DFT results

Experiment gives Pb3O4 (P42/mbc) a density of 9100 kg/m³ (minium) and a cohesive energy of 3.3927 eV per atom (tetragonal, 0 K). According to r²SCAN, Pb<sub>3</sub>O<sub>4</sub> (lead tetroxide) (P4<sub>2</sub>/mbc) has a density ρ of 8.67 g/cc, an energy above the lowest-energy combination of other phases of -26 meV atom⁻¹ and a cohesive energy E<sub>c</sub> of 4.00 eV per atom. According to GGA-PBEsol, Pb<sub>4</sub>NaS<sub>5</sub> (I4/m) has a density ρ of 6.87 g/cc and a D(E<sub>F</sub>) of 0.36 per eV per atom. At the r²SCAN level, NaLaO<sub>2</sub> (sodium lanthanum oxide) (Fd-3m) shows a density ρ of 4.86 g/cc, an energy above the lowest-energy combination of other phases of 67 meV atom⁻¹ and a cohesive energy E<sub>c</sub> of 5.50 eV per atom. Experimentally, Nb2O5 (phase not stated) has a density of 4.55 g/cm³ and a cohesive energy of 6.79 eV per atom. At the r2SCAN+rVV10 level, Nb<sub>2</sub>O<sub>5</sub> (niobia) (C2) shows a density ρ of 5.73 g/cc, an energy above the lowest-energy combination of other phases of 344 meV atom⁻¹ and a cohesive energy E<sub>c</sub> of 6.56 eV per atom. According to r²SCAN, OsAc<sub>2</sub>Te (R-3m) has a density ρ of 9.55 g/cc, a cohesive energy E<sub>c</sub> of 5.04 eV per atom and a D(E<sub>F</sub>) of 0.297 per eV per atom. At the r²SCAN level, Ir<sub>3</sub>Mg<sub>2</sub>Si (Cmcm) (no spin) shows a density ρ of 11.75 g/cc, a cohesive energy E<sub>c</sub> of 5.50 eV per atom and a D(E<sub>F</sub>) of 0.38 per eV per atom. According to r²SCAN, In<sub>2</sub>K (P6/mmm) has a density ρ of 4.67 g/cc, a cohesive energy E<sub>c</sub> of 2.09 eV per atom and a D(E<sub>F</sub>) of 0.349 per eV per atom. At the r²SCAN level, FeReB (Pnma) shows a density ρ of 13.57 g/cc, a cohesive energy E<sub>c</sub> of 6.34 eV per atom and a D(E<sub>F</sub>) of 0.444 per eV per atom. According to r²SCAN, HfAcO<sub>3</sub> (Pm-3m) has a density ρ of 10.45 g/cc, an energy above the lowest-energy combination of other phases of 231 meV atom⁻¹, a cohesive energy E<sub>c</sub> of 7.05 eV per atom and a D(E<sub>F</sub>) of 0.35 per eV per atom. According to r²SCAN, TlScS2 (P63/mmc) has a density ρ of 5.61 g/cc, an energy above the lowest-energy combination of other phases of -20 meV atom⁻¹ and a cohesive energy E<sub>c</sub> of 4.60 eV per atom. According to r²SCAN, BeIrGdH<sub>2</sub> (P6<sub>3</sub>/mmc) has a density ρ of 10.04 g/cc, an energy above the lowest-energy combination of other phases of 86 meV atom⁻¹, a cohesive energy E<sub>c</sub> of 4.53 eV per atom and a D(E<sub>F</sub>) of 0.33 per eV per atom. According to r²SCAN, Mg<sub>2</sub>LiRbF<sub>6</sub> (P4/mmm) has a density ρ of 3.31 g/cc and a cohesive energy E<sub>c</sub> of 4.60 eV per atom.